DFT results

NaCaIrH6 (space group F-43m), neutral H interstitial, 72-atom cell, from the pure elements
functional: HSE06
remark: doubtful: it includes the strain energy of another functional's geometry
ΔEf: 2.6 eV

rock-salt ScP (space group Fm-3m), neutral Sc vacancy, 32-atom cell, P-rich
functional: optB88-vdW
remark: doubtful: it includes the strain energy of another functional's geometry
ΔEf: 3.0 eV